hybrid DFT (HSE06) run on Rb2Mg3NbF12 (R-3m, no. 166) finished: calculated E_g (direct) = 2.62 eV
r2SCAN+rVV10 run on GaSbS3 (P21/c) finished: electron mass parallel to the b-axis = 0.71 mₑ, electron effective mass perpendicular to the bc plane = 0.85 mₑ, effective mass of electrons along the crystallographic c axis = 2.0 mₑ
DFT (r2SCAN) run on Hf2Ni2AlSb (I-42d, no. 122) finished: m_e* = 0.61 mₑ
r2SCAN+U run on V2(HPO4)3(PO4) (P1, no. 1) finished: width of the fully spin-polarized energy window below the VBM = 0.72 eV, width of the fully spin-polarized energy window above the CBM = 0.08 eV
r2SCAN+rVV10 run on gadolinium iodide (C2/m, no. 12) finished: magnetic moment = 0.00 μB per atom
r2SCAN shifted to the HSE06 gap run on BaSrBiSbO6 (R3) finished: n(E ⊥ c) at 589 nm = 2.22, index of refraction for c-polarized light (589 nm) = 2.16
hybrid DFT (HSE06) run on C10H13N3O (P-1, no. 2) finished: calculated electronic band gap = 4.44 eV
r2SCAN+rVV10 run on Y4PtAsTe2 (P2/m) finished: Fermi-level DOS projected onto Y 4d orbitals (per eV per Y atom) = 0.87, Fermi-level DOS projected onto Pt 5d orbitals (per eV per Pt atom) = 0.11, Fermi-level DOS projected onto As 4s orbitals (per eV per As atom) = 0.005, Fermi-level DOS projected onto As 4p orbitals (per eV per As atom) = 0.10, Fermi-level DOS projected onto Te 5s orbitals (per eV per Te atom) = 0.010, Fermi-level DOS projected onto Te 5p orbitals (per eV per Te atom) = 0.10
r2SCAN + SOC run on CaSnN2 (Pna21) finished: valence-band spin splitting = 0.00 meV, CB spin splitting = 0.00 meV
r2SCAN+rVV10 run on Na3Sr3AlSb4 (P63mc, no. 186) finished: cell volume per atom = 32.3 A^3/atom
DFT (r2SCAN) run on YAl2Ge (P4/mmm) finished: number of electrons in occupied 4d states per Y atom = 2.6, occupied Y 4d band centre relative to E_F = -2.91 eV, number of electrons in occupied 3p states per Al atom = 1.9, occupied Al 3p band centre relative to E_F = -3.50 eV, number of electrons in occupied 4s states per Ge atom = 1.4, occupied Ge 4s band centre relative to E_F = -8.42 eV
DFT (r2SCAN) run on GdZn2 (Imma, no. 74) finished: calculated electronic band gap = 0.00 eV
r2SCAN+U run on cesium hexafluoromanganate(IV) (Fm-3m, no. 225) finished: n-type DOS effective mass = 6.7 mₑ, 300 K effective density of conduction-band states N_C = 4.4e+20 per cm³, energy distance to the next-lowest conduction band with the same spin orientation = 0.05 eV, energy of the opposite-spin conduction band minimum above the CBM = 0.68 eV, hole mass = 7.0 mₑ, m_h* (DOS) = 7.5 mₑ
DFT (r2SCAN) run on Li2CeBiS4 (P2/m, no. 10) finished: cerium site moment = 0.99 μB
r2SCAN+rVV10 run on Sr6Te3Se2S (C2/m, no. 12) finished: K_0 = 42 GPa
DFT (r2SCAN) run on ScHfPdPt (F-43m, no. 216) finished: volume-normalised absorption cross-section of a small spherical particle in water over 400–700 nm = 30 μm²/μm³, volume-normalised absorption cross-section of a small spherical particle in water over 700–1350 nm = 6.4 μm²/μm³
r2SCAN shifted to the HSE06 gap run on Ca2MgSe3 (Immm, no. 71) finished: long-wavelength refractive index = 2.33, high-frequency dielectric constant = 5.45, refractive index n (λ = 589 nm) = 2.46, optical anisotropy Δn in the long-wavelength limit = 0.005, birefringence at 589 nm = 0.008, Abbe value = 14
DFT (r2SCAN) run on Ho2Zn17 (R-3m, no. 166) finished: volume-normalised absorption cross-section of a small spherical particle in water over 400–700 nm = 8.8 μm²/μm³, volume-normalised absorption cross-section of a small spherical particle in water over 700–1350 nm = 4.3 μm²/μm³
DFT (r2SCAN) run on Nb4Rh (R-3m) finished: real part of the dielectric constant at a wavelength of 633 nm = -15, optical dielectric constant (imaginary part, 633 nm) = 34
DFT (r2SCAN) run on Mg6PtSn2 (Immm, no. 71) finished: N(E_F) with SOC = 0.40 per eV per atom
r2SCAN+rVV10 run on C6H4N6O8Pb3 (C2/c, no. 15) finished: K_0 = 36 GPa
DFT (r2SCAN) run on Nb6RuZn (Pm-3) finished: free-carrier plasma energy without interband screening = 3.75 eV, lowest plasmon excitation energy = 20.27 eV, localized surface plasmon resonance quality factor −ε_1/ε_2 at 633 nm = 0.41, solar absorptance α_s (opaque) = 31 %, VLT (10 nm film) = 13 %, ⟨ε_2^inter⟩ (800–2500 nm) = 71
r2SCAN+rVV10 run on In2GeSe (I-42d, no. 122) finished: ∂E_g/∂p = 89.8 meV/GPa, calculated derivative of the band gap with respect to ln V = -4.55 eV, calculated dE_g^dir/d ln V = -4.55 eV, K = 50.7 GPa
DFT (r2SCAN) run on Y3MgRh8 (R3m) finished: volume-normalised absorption cross-section of a small spherical particle in water over 400–700 nm = 15 μm²/μm³, volume-normalised absorption cross-section of a small spherical particle in water over 700–1350 nm = 3.0 μm²/μm³